| compound | symmetry | system | theory | result |
|---|---|---|---|---|
| Al3PAs2 | #156 | +2% uniaxial strain along [1-100], other dimensions held | r2SCAN-L | theoretical smallest direct gap 2.291 eV |
| Al2Ga2In3As7 | #160 | - | LDA | volume 24.7 Å³/atom |
| ZnPtAgTa | #119 | - | optB86b-vdW | volume 16.0 Å³/atom |
| Al2CuZnAg4 | #65 | - | HSE | theoretical band gap 0.00 eV |